{"formula": "hydroxyl-covered wurtzite-type ZnO(0001) bearing 5.6 bridge-bonded OH groups per square nanometer", "case": "surface Zn atom (bonded to 3 O; 1.4 Å below the adsorbate-free surface's top heavy atom) beside reacted SiH3(NiPr2) (split into C6H16NSi (on O) and H (on Zn)), θ = 0.92 nm⁻²", "xc": "HSE06 ΔSCF on r2SCAN+rVV10 geometries", "remark": "its lab check passed, but had no case like this; the slab has an unscreened polarization field; the slab's own field lowers the top's lines by roughly 0.2 eV against the substrate's; its calibration, in a metal, may not carry over; other products may be lower", "core-level Zn 2p3/2 binding energy (from the vacuum level of the adsorbate-free surface, calibrated to one measured line) [eV]": 1025.02}
{"formula": "bare non-crystalline InGaZnO4", "case": "surface Zn atom (bonded to 3 O, and to N of the adsorbate; 1.0 Å below the adsorbate-free surface's top heavy atom) beside the adsorbed product of the step Hf(NMe2)3* → Hf(NMe2)2* + NMe2* (earlier: Hf(NMe2)4 dissociates at its bond to NMe2), θ = 0.86 nm⁻²", "xc": "r2SCAN ΔSCF on r2SCAN+rVV10 geometries", "remark": "its lab check passed, but had no case like this; one small patch, and a learned potential made the glass; its calibration, in a metal, may not carry over; the product may have lower forms", "core-level Zn 2p3/2 binding energy (from the vacuum level of the adsorbate-free surface, calibrated to one measured line) [eV]": 1027.49}
{"formula": "bare zinc-blende ZnS(110)", "case": "surface Zn atom (bonded to 3 S, and to N of the adsorbate; 0.2 Å below the adsorbate-free surface's top heavy atom) beside intact adsorbed pyridine, θ = 0.82 nm⁻²", "xc": "PBEsol ΔSCF on r2SCAN+rVV10 geometries", "remark": "its lab check passed, but had no case like this; its calibration, in a metal, may not carry over", "core-level Zn 2p3/2 binding energy (from the vacuum level of the adsorbate-free surface, calibrated to one measured line) [eV]": 1026.97}
{"formula": "dimerized (100) face of Si0.5Ge0.5, each dimer carrying OH on its silicon atom and H on its germanium atom, with the OH groups zigzagging from side to side along the row", "case": "Zn atom (in C2H5Zn; bonded to C, and to O of the surface) of the adsorbed product of the step O-H* + ZnEt2 → O-ZnEt* + C2H6, θ = 0.82 nm⁻²", "xc": "r2SCAN ΔSCF on r2SCAN+rVV10 geometries", "remark": "its lab check passed, but had no case like this; one random arrangement of the alloy; its calibration, in a metal, may not carry over; the product may have lower forms", "core-level Zn 2p3/2 binding energy (from the vacuum level of the adsorbate-free surface, calibrated to one measured line) [eV]": 1027.54}
{"formula": "clean W(110) surface", "case": "Zn atom (bonded to 4 W of the surface) of the adsorbed product of the step ZnEt* → Zn* + Et* (earlier: ZnEt2 dissociates at its bond to Et), θ = 0.88 nm⁻²", "xc": "PBEsol ΔSCF on r2SCAN+rVV10 geometries", "remark": "its lab check passed, but had no case like this; its calibration, in a metal, may not carry over; the product may have lower forms", "core-level Zn 2p3/2 binding energy (from the Fermi level, calibrated to one measured line) [eV]": 1021.12}